When monoclinic Sb₄O₂S₂TeSe [Cm, no. 8] (uniaxial [010] strain of -1%) is calculated with rVV10, the calculated smallest direct gap is 0.671 eV.
When monoclinic Pb₂O₃ [P2₁/c, no. 14] (uniaxial [100] strain of +3%) is calculated with DFT-LDA, the calculated smallest direct gap is 1.163 eV.
When cubic KAgRbIrH₆ [F4̄3m, no. 216] is calculated with B1WC, the calculated smallest direct gap is 4.026 eV.
We ran evGW@r2SCAN on orthorhombic AgCu₂PS₄ [Pmn2₁, no. 31] (uniaxial [010] strain of +2.4%) and found that its calculated smallest direct gap is 2.243 eV.
When trigonal TlCdRhI₆ [P312, no. 149] is calculated with DFT (PBEsol), the calculated smallest direct gap is 1.178 eV.
When rhombohedral InGa₃Al₃N₇ [R3m, no. 160] is calculated with DFT (PBEsol), the calculated smallest direct gap is 0.933 eV.
When Sb6S2Se2Te5 [C2/m] is calculated with DFT-LDA, the calculated smallest direct gap is 0.312 eV.
We ran hybrid DFT (HSE06) on trigonal AgLi₂LaP₂ [P3̄m1, no. 164] (uniaxial [0001] strain of +1.5%) and found that its calculated smallest direct gap is 0.897 eV, its energy relative to the unstrained cell is 1.493 meV/atom and its uniaxial stress, positive in tension is 1.749 GPa.
When rhombohedral SnS₂ [R3̄m, no. 166] (lattice parameters set to ZrS₂ values) is calculated with DFT (r2SCAN), the calculated smallest direct gap is 1.572 eV. As measured, unstrained SnS2 (CdI2 type, P-3m1) has a smallest direct gap of 2.88 eV (single crystal, forbidden direct transitions, optical absorption).
We ran hybrid DFT (HSE06) on orthorhombic ZnAs [Pbca, no. 61] (at 8 GPa) (remark: doubtful) and found that its calculated smallest direct gap is 1.725 eV.
We ran hybrid DFT (HSE06) on trigonal KLiGeF₆ [P312, no. 149] and found that its calculated smallest direct gap is 8.914 eV.
When orthorhombic Be₂Cd₃STe₄ [Imm2, no. 44] (at 8 GPa) is calculated with hybrid DFT (HSE06), the calculated smallest direct gap is 2.092 eV.